Calculated properties

Q: What does PBEsol+DMFT give for Mg-site Te in ilmenite-type MgTiO3 (1 in 8)?
A: The maximum dynamically screened moment of a d shell in the paramagnetic state is 0.456 Bohr magnetons and the maximum short-time (τ = 0) d-shell moment is 1.256 Bohr magnetons.

Q: What does PBEsol+DMFT give for a (100) slab of WFePt2 in I4/mmm (3.8 Å film)?
A: The maximum dynamically screened moment of a d shell in the paramagnetic state is 2.383 Bohr magnetons and the maximum short-time (τ = 0) d-shell moment is 2.673 Bohr magnetons.

Q: What does PBEsol+DMFT give for RuIn2 in P4/mmm?
A: The maximum dynamically screened moment of a d shell in the paramagnetic state is 0.089 Bohr magnetons, the maximum short-time (τ = 0) d-shell moment is 1.455 Bohr magnetons and the quasi-particle mass in units of the bare band mass is 1.137.

Task: estimate the PBEsol+DMFT result for MoAl5 in C2/c.
Answer: maximum dynamically screened moment of a d shell in the paramagnetic state 0.109 Bohr magnetons and maximum short-time (τ = 0) d-shell moment 1.726 Bohr magnetons

Task: estimate the PBEsol+DMFT result for Co3Si in P63/mmc.
Answer: maximum dynamically screened moment of a d shell in the paramagnetic state 0.278 Bohr magnetons and maximum short-time (τ = 0) d-shell moment 1.434 Bohr magnetons

Q: What does PBEsol+DMFT give for RuAl5 in I4/mcm?
A: The maximum dynamically screened moment of a d shell in the paramagnetic state is 0.061 Bohr magnetons and the maximum short-time (τ = 0) d-shell moment is 1.353 Bohr magnetons.

Task: estimate the PBEsol+DMFT result for a (100) slab of YMn2B2 in I4/mmm (3.4 Å film).
Answer: maximum dynamically screened moment of a d shell in the paramagnetic state 2.880 Bohr magnetons and maximum short-time (τ = 0) d-shell moment 3.225 Bohr magnetons

Task: estimate the PBEsol+DMFT result for a neutral Si vacancy in CaFe2SiP in I4mm (25-atom cell) (remark: doubtful: the result may owe much to the strain of another method's geometry).
Answer: maximum dynamically screened moment of a d shell in the paramagnetic state 1.528 Bohr magnetons and maximum short-time (τ = 0) d-shell moment 2.166 Bohr magnetons

Q: What does PBEsol+DMFT give for the (110) surface of Ta3W4Cr in P4/mmm (4.5 Å film)?
A: The maximum dynamically screened moment of a d shell in the paramagnetic state is 0.276 Bohr magnetons, the maximum short-time (τ = 0) d-shell moment is 1.944 Bohr magnetons and the quasi-particle mass in units of the bare band mass is 1.044.

Q: What does PBEsol+DMFT give for LaCr2Si2C in P4/mmm?
A: The maximum dynamically screened moment of a d shell in the paramagnetic state is 0.602 Bohr magnetons and the maximum short-time (τ = 0) d-shell moment is 1.971 Bohr magnetons.

Q: What does PBEsol+DMFT give for Ni7Al in I4/mmm?
A: The maximum dynamically screened moment of a d shell in the paramagnetic state is 0.281 Bohr magnetons, the maximum short-time (τ = 0) d-shell moment is 1.041 Bohr magnetons and the quasi-particle mass in units of the bare band mass is 1.956.

Task: estimate the PBEsol+DMFT result for Hf6NbC7 in R-3m.
Answer: maximum dynamically screened moment of a d shell in the paramagnetic state 0.000 Bohr magnetons and maximum short-time (τ = 0) d-shell moment 1.648 Bohr magnetons